First-principles data

DD-PBE0 on HSE06 geometries predicts that the point defect Cr_B in c-BN (charge -1, spin 2, about Cs symmetry, nucleus: B with 4 N at 1.51 to 1.59 Å, 2.58 Å from the atom with the most spin, mean of 4 alike) has an isotropic component of the boron-11 hyperfine interaction of 3.09 MHz, an axial part b of the boron-11 hyperfine tensor (where A∥ = a + 2b) of 1.25 MHz, a nuclear quadrupole coupling constant of ¹¹B of -0.56 MHz and a net unpaired spin inside the atomic Voronoi polyhedron of 0.020 electrons.